Crystal; Space group; Functional; Result
O6 U1 V2; P3̄1m, no. 162; r2SCAN+U; theoretical minimum vertical gap between the valence and conduction bands 0.28 eV
In1 O3 Sb1; R3m, no. 160; HSE06; "theoretical minimum vertical gap between the valence and conduction bands 4.94 eV; theoretical fundamental gap including spin–orbit effects 4.18 eV"